ScPd₃(111) on Mg(0001), lattice match 2; r²SCAN+rVV10; interfacial work of separation: 2.70 J/m2; shortest nearest-neighbour distance across the interface: 2.49 angstrom; contact potential difference: 0.691 eV
ZrSi₂(001) on TiO₂(112) [I4₁/amd]; r²SCAN+rVV10 (remark: this method failed a lab check: work of separation); interfacial work of separation: 1.17 J/m2